First-principles data

| Crystal | Symmetry | Case | Method | Remark | Result |
|---|---|---|---|---|---|
| SiClI3(ads) → SiClI2(ads) + I(ads) on Si-terminated Mo3Si(110) | - | - | harmonic transition-state theory on r2SCAN+rVV10//rev-vdW-DF2 | the same calculation in rev-vdW-DF2 missed its lab check on barriers; the barrier may be too low, as DFT didn't follow the whole path | log10(kf/s⁻¹) at 200 °C 10.6; log10(kf/s⁻¹) at 300 °C 11.0; log10(kf/s⁻¹) at 400 °C 11.2; log10 of the site-normalized backward rate constant in s⁻¹ at unit coverages, 300 °C 5.7; log10 γ at 300 °C, γ = reaction probability per gas-surface collision 0.0 |
| paired Y_Hf and V_O at the 180° DW on (100) in o-HfO2 (Pca2_1) | - | defect complex of charge +1 at (0.5, 0, 0.5) and (0.25, -0.25, 0.75) in the paraelectric parent cell, 3-coordinated O site, one per 51 Å² of wall, tetragonal pattern unreversed, polar layers unshifted, oxygen staying within its cation tetrahedron as the wall advances | LDA on r2SCAN+rVV10 geometries | not checked against measurements; the wall slides freely from some places; the fixed cell favours places midway through a step; depends on the cell's width; a well on the path isn't counted; uncorrected for its images' field, which can attract the wall | largest overall uphill energy for the domain wall to get past the defect, easier of the two directions 0.879 eV; overall activation energy for the domain wall to cross the defect, harder direction 1.058 eV |
| InGaZnO4 in a low-density amorphous state at 5.53 g/cm³ | - | O atom (bonded to 3 In and 1 Zn at 1.94 to 2.18 Å), defect-free, melt-quenched sample 8 | r2SCAN | such values missed their lab check; a learned potential made the glass | ¹⁷O quadrupolar coupling constant C_Q -2.39 MHz; electric field gradient asymmetry parameter 0.46 |
| Ta2N | P-31m | Ag on N's site, the lowest of the inequivalent sites, rich limits set by the pure elements or spontaneous vacancies, ignoring other compounds | optB86b-vdW on r2SCAN geometries | not checked against measurements | Ag impurity formation energy in the Ta-rich limit, referenced to bulk Ag 6.41 eV; Ag impurity formation energy in the N-rich limit, referenced to bulk Ag 9.51 eV |
| α-Al2O3 | - | Al vacancy, charge 0, spin 3/2, about C3 symmetry, nucleus: Al with 6 O at 1.82 to 1.98 Å, 1.93 Å from the atom with the most spin, mean of 3 alike | r2SCAN on HSE06 geometries | the ground state is unsure; the isotropic part lacks core polarization | ²⁷Al isotropic hyperfine coupling constant -7.17 MHz; b(²⁷Al) = (A∥ − A_iso)/2 0.41 MHz |
| OH-covered amorphous SiO2 (4.1 nm⁻²) | - | etch step (*O)Si(OH)3 + H2O(g) → *OH + Si(OH)4(g) (H2O breaking the last Si-O back bond; once the site has reacted with 1 H2O), site with one Si atom initially bonded to four O atoms (1.61, 1.62, 1.63, 1.64 Å), 1.45 nm² surface cell | transition-state theory on r2SCAN+rVV10 | this method missed its lab check on barriers; a higher saddle may lie on the way; one patch of a glass that a learned potential made; one site of one small amorphous model; the surface is metastable, as it has a lower form | log10 of the rate in s⁻¹ at which a free site reacts over the barrier with the gas at 1 Torr, 250 °C -6.1; log10 of the rate in s⁻¹ at which a free site reacts over the barrier with the gas at 1 Torr, 600 °C -2.8; log10 k_ads→TS (s⁻¹) at 25 °C, adsorbed state as reactant -13.2; log10 k_ads→TS (s⁻¹) at 250 °C, adsorbed state as reactant -2.1; log10 k_ads→TS (s⁻¹) at 600 °C, adsorbed state as reactant 3.7 |
| Si3≡Si• dangling bond near the Al2O3/Si(001) interface | - | 0.9 Å into the Si from interface 1, the upper (001) face of Si against Al2O3, total charge 0, reaction: Si-H + H′2 → Si-H′ + HH′ | RPBE + transition-state theory with a kT/h prefactor | one path at one site in one model; more than one step, with one saddle converged; the same calculation in HSE06 missed its lab check | base-10 logarithm of the zero-point-corrected forward rate in s⁻¹ at 125 °C -5.7; base-10 logarithm of the zero-point-corrected forward rate in s⁻¹ at 400 °C 2.1; base-10 logarithm of the reverse rate constant (s⁻¹) including zero-point energy at 125 °C -5.7; base-10 logarithm of the reverse rate constant (s⁻¹) including zero-point energy at 400 °C 2.1 |
| clean W(110) surface | - | reaction [C7H5O]* + HfCp(NMe2)3 → NMe2* + [C7H5O]Hf(C5H5)(NMe2)2* (HfCp(NMe2)3 = (cyclopentadienyl)tris(dimethylamido)hafnium) at a full inhibitor layer of benzaldehyde (bound by benzaldehyde → C7H5O* + ½ H2; 2.0 per nm²), surface cell area 1.48 nm², p = 10 Pa | transition-state theory on r2SCAN+rVV10 | not checked against measurements; with estimated vibrations | log₁₀ of the net reaction rate per surface site (s⁻¹) at 150 °C, side reactions ignored -14.9; log₁₀ of the net reaction rate per surface site (s⁻¹) at 250 °C, side reactions ignored -13.4; log₁₀ of the net reaction rate per surface site (s⁻¹) at 350 °C, side reactions ignored -12.4 |
| a free-standing (101) film of 6 cation layers cut from rutile (P42/mnm) GeO2 | - | 2×1 cell, with 1 H2O taken up on each face per 46 Å² cell | r2SCAN+rVV10 | not checked against measurements | mean metal–ligand bond length of surface OH species attached to 2 metal centres 1.93 Å; average Bader charge of surface OH bonded to 2 cations -0.60 e |
| amorphous Al2O3/amorphous In3GaZn2O8 heterostructure | - | In atom (bonded to 5 O at 2.05 to 2.40 Å; 3.2 Å from the defect's centre; 5.5 Å into the amorphous In3GaZn2O8 from the interface) at an O vacancy (charge +2; 2.8 Å into the amorphous In3GaZn2O8 from the interface) in a stack | PBEsol ΔSCF on HSE06 geometries | atoms' shifts narrowly missed their lab check; one small model of the interface; includes a wider rearrangement of the stack; atoms move off their sites | In 3d XPS peak shift toward higher binding energy from the average position inside the amorphous In3GaZn2O8 before the defect is introduced 0.45 eV; In 3d core-level shift in the initial-state approximation, relative to the average for atoms inside the amorphous In3GaZn2O8 in the absence of the defect 0.48 eV; total minus initial-state In 3d BE shift, both measured from the mean line inside the amorphous In3GaZn2O8 with the defect absent -0.03 eV |
| CH3CHCH on the Si-terminated (111) surface of NiSi2 | - | - | optB88-vdW//rev-vdW-DF2 | the same calculation in rev-vdW-DF2 missed its lab check | ΔEf [CH4(g)/H2(g) reference] 2.26 eV |
| gas-phase dissociative electron attachment e⁻ + SiF3(NMe2) → SiF3⁻ + NMe2 | - | - | B2GP-PLYP-D3(BJ)//ωB97X-D3(BJ) | not checked against measurements | 0 K thermochemical limit for the reaction 2.19 eV |
| monoclinic (P21/c) Hf0.5Zr0.5O2 with Sc on 6.25% of the cation sites and compensating vacancies on 1.56% of the O sites | - | clamped to the polar phase's (111) plane at +3% biaxial strain, in its own lowest orientation, one quasi-random Hf15Zr15Sc2O63 cell | LDA | not checked against measurements | calculated E_gap (counting any defect levels) 3.54 eV |
| free-standing (01-11) film of 4 cation layers cut from hexagonal (P-3m1) La2O3 | - | 3.9 x 3.9 x 6.1 Å reference cell for hkl, uncovered surfaces | r2SCAN+rVV10 | not checked against measurements | ⟨dM–O⟩ for surface μ_3-O 2.35 Å; average Bader charge of surface O_3c -1.37 e; ⟨dM–O⟩ for surface μ_4-O 2.35 Å; average Bader charge of surface O_4c -1.34 e; ⟨dM–O⟩ for surface μ_5-O 2.70 Å; average Bader charge of surface O_5c -1.44 e |
| rhodium interstitial in amorphous W4N | - | relaxation started from the biggest holes in the network, averaged over sites | PBEsol on r2SCAN geometries | the same calculation in r2SCAN missed its lab check; a learned potential made the glass; single hops understate the barrier to diffusion | lowest barrier for a single hop 1.94 eV; transition-state solution energy for the easiest hop, relative to bulk rhodium 2.26 eV |
| V_W in free-standing monolayer WSi2N4 | - | - | dielectric-dependent range-separated hybrid r2SCAN | a further charge may be stable | maximum stable charge state 0.00 e; minimum stable charge state -2 e |
| zinc-blende InP | - | Al hopping between interstitial positions, path: the lowest for long-range travel, charge +3 | r2SCAN | this method missed its lab check | minimum eigenvalue of ΔPij = Pij(saddle) − ⟨Pij(ground state)⟩, averaged over orientations, P being the elastic dipole tensor (positive for expansion) -5.4 eV; intermediate principal value of the saddle-point elastic dipole tensor relative to the orientation-averaged ground state (positive = expansive) -3.3 eV; ΔP_max, largest principal elastic dipole of the transition state after subtracting the orientation-averaged ground-state dipole (positive for dilatation of the crystal) 0.5 eV |
| NH2/NH-terminated β-Si3N4(0001) (6.0 NH2/nm², 6.0 NH/nm²) | - | etch step (*N)2(*NH)SiH + HF(g) + H2O(g) → (*N)2(*NH)SiF + H2(g) + H2O(g) (HF replacing H, with H2O as the proton's relay), computational cell spanning 1.50 nm² in the surface plane | transition-state theory on rev-vdW-DF2//r2SCAN+rVV10 | r2SCAN+rVV10 missed its lab check on barriers; a higher saddle may lie on the way | log10 of the elementary-step rate constant in s⁻¹ from the adsorbed state at T = 25 °C -17.2; log10 of the elementary-step rate constant in s⁻¹ from the adsorbed state at T = 250 °C -4.4; log10 of the elementary-step rate constant in s⁻¹ from the adsorbed state at T = 600 °C 2.4 |
| the gas-phase reaction Al(Me-amd)(CH3)2 → Al(CH3)2 + Me-amd | - | Me-amd: N,N'-dimethylacetamidinate | ωB97M-V//PBE0-D3(BJ) | not checked against measurements | enthalpy of reaction at 298 K 505.5 kJ mol⁻¹ |
| gaseous propionic acid (EtCOOH) | - | O atom (bonded to C), free molecule | HSE06 ΔSCF on r2SCAN+rVV10 geometries | - | binding energy Eb of the oxygen 1s level with respect to the vacuum level on a scale anchored to one measured peak 538.06 eV; O 1s CLS relative to O coordinated to 2 H in an isolated H2O molecule -1.84 eV |
| a-In–Ga–Zn–O with cation ratio In:Ga:Zn = 1:3:6 | - | O atom (bonded to 1 In and 3 Zn; 2.68 Å from the defect) at interstitial H (charge -1; as H on metal; nearest metals Ga at 1.6 Å, Zn at 1.9 Å, Zn at 2.6 Å, Ga at 2.7 Å and Ga at 3.1 Å) | r2SCAN | not checked against measurements; a learned potential made the glass; usually not the lowest form at this charge; without the cell's charged background, about 0.2 eV higher per unit of positive charge; with the core hole its sign may differ | initial-state O 1s core-level shift (CLS) from the mean O binding energy in the defect-free film -0.06 eV; O 1s binding energy shift in the initial-state approximation, relative to the same atom without the defect -0.25 eV |
| interstitial F at the coincidence interface of B20 CoSi(001) with Ti-terminated TiN(111) | - | one solute atom per 1.15 nm², matched at 6:15 surface cells, rotated by 0°, TiN strained by 1.5% and -2.4% | RPBE | not checked against measurements; an idealized interface, with no sites tried inside the TiN; the interface was relaxed in a higher electronic state | lowest segregation energy relative to an interstitial site in bulk CoSi (negative = favored) -4.61 eV |
| isolated slab with 2 metal-atom layers built from bulk non-polar Pbcn ZrO2 in the (111) orientation | - | 5.0 x 5.6 x 5.2 Å reference cell for hkl, uncovered surfaces | r2SCAN on r2SCAN+rVV10 geometries | not checked against measurements; the Pbcn crystal isn't quite a minimum; it may have no barrier to the lower form; only metastable | E_surf (mean of both faces) 1.29 J/m^2; energy above the bulk monoclinic (P21/c) polymorph 1095.0 meV per cation; absolute value of the vacuum-level discontinuity across the film 0.00 eV |
| zinc-blende SiGe | F-43m, No. 216 | substitutional B on the Ge site next to a Si vacancy, chemically ordered alloy, total spin moment of 1 μ_B in the 0 charge state and 2 μ_B in the -1 charge state | DD-r2SCAN | the spin is unsure; such barriers missed their lab check, and real ones can be far lower | electron capture barrier from Marcus theory (initial charge state 0) 0.78 eV; Marcus barrier for hole capture in charge state -1 0.15 eV |
| the reaction (Cp)* → CHCHCHCHCH* on Rh(111) | - | - | optB88-vdW//rev-vdW-DF2 | the same calculation in rev-vdW-DF2 missed its lab check | activation energy from the adsorbed reactant 1.20 eV |
| C atom at an interstitial site inside a suspended 2H-MoTe2 monolayer | - | - | r2SCAN+rVV10 + SOC | such values missed their lab check | (0/−1) defect level above the top of the valence band 1.47 eV; (0/−1) defect level below the bottom of the conduction band -0.43 eV; ε(0/-1) − E_vac -3.48 eV; (−1/−2) defect level above the top of the valence band 1.56 eV; (−1/−2) defect level below the bottom of the conduction band -0.52 eV; ε(-1/-2) − E_vac -3.38 eV |
| aqueous-phase rupture of the Al–N linkage in Al(OH)2(H2O)-NHAl(OH)2(H2O), a cluster mimicking AlN, by HF2⁻ in the presence of NH4⁺ | - | route starting with metal binding of the new group, in 1 M pre-associated etchant with 3 extra explicit solvent waters | ωB97M-V/SMD//B3LYP-D4 | this method missed its lab check; includes the metal's uptake of water; the metal may hold too few waters; forms with a further bridge, which can be much lower, were left out | Eel(product complex) − Eel(separated reactants) -178.1 kJ mol⁻¹ |
| the gas-phase reaction Se(OEt)2 → SeH(OEt) + MeCHO | - | - | ωB97M(2)//PBE0-D3(BJ) | not checked against measurements | enthalpy of reaction at 298 K 21.4 kJ mol⁻¹ |
| AlCl3 on clean Nb(110) | - | intact molecule, surface coverage 0.81 nm^-2 | r2SCAN+rVV10 | this method missed its lab check; at best metastable, as a reacted form is lower in r2SCAN+rVV10 | Ead referenced to 0.5 Al2Cl6 -1.98 eV |
| one Rh atom on free-standing pristine monolayer 1H-MoS2, at 4% biaxial tension | - | - | RPBE on r2SCAN+rVV10 geometries | not checked against measurements | Eb for penetration through the sheet, from the landing site 2.29 eV |
| solid Al(OtBu)3(C2H7N) (C2H7N has SMILES CNC) | - | hypothetical molecular crystal isostructural with the Ga analogue, space group P21/c, 4 f.u. per primitive cell, ordered approximation to a disordered crystal | rev-vdW-DF2 | - | density ρ 1.070 g/cm^3; length of the crystallographic unique axis 12.545 Å |
| isolated neutral Br–Ta atom pair | - | μ < 0 if Ta is δ−, lowest-energy electronic solution found | scalar-relativistic r2SCAN | - | dipole at 0.35 Å internuclear separation 0.82 D; dipole at 0.4 Å internuclear separation 0.30 D; dipole at 0.45 Å internuclear separation 2.34 D; dipole at 0.5 Å internuclear separation -2.41 D; dipole at 0.6 Å internuclear separation -4.15 D; dipole at 0.7 Å internuclear separation -3.91 D |